Simulation summary

When a neutral Hf-on-Pt antisite in HfPtSi2 (Pmn21) (32-atom cell) is calculated with DFT (PBEsol), the average DOS within approximately ±0.4 eV of the Fermi level is 0.346 states/eV per atom.

When a neutral Ta antisite on the Ti site in TiTaAlC (P6_3mc) (periodic cell with 32 atoms) is calculated with DFT (PBE), the average DOS within approximately ±0.4 eV of the Fermi level is 0.343 states/eV per atom.

We ran DFT (PBEsol) on a neutral Zr interstitial in ZrP2 (Pnma) (24-atom cell) and found that its average DOS within approximately ±0.4 eV of the Fermi level is 0.354 states/eV per atom.

We ran AM05 on a neutral Ti-on-Hf antisite in HfTi2N3 (P-3m1) (24-atom cell) and found that its average DOS within approximately ±0.4 eV of the Fermi level is 0.394 states/eV per atom.

When Cd substituting for In (4-fold site) in In2NAs (P3m1) (dopant: Cd, 12.5%) is calculated with DFT (PBE), the average DOS within approximately ±0.4 eV of the Fermi level is 0.214 states/eV per atom.

When InBP2 (R3m) is calculated with DFT (PBE), the average DOS within approximately ±0.4 eV of the Fermi level is 0.083 states/eV per atom.

We ran r2SCAN meta-GGA on NbTiN2 (P3m1) and found that its average DOS within approximately ±0.4 eV of the Fermi level is 0.619 states/eV per atom.

We ran SCAN on AuInSb (Amm2) and found that its average DOS within approximately ±0.4 eV of the Fermi level is 0.358 states/eV per atom.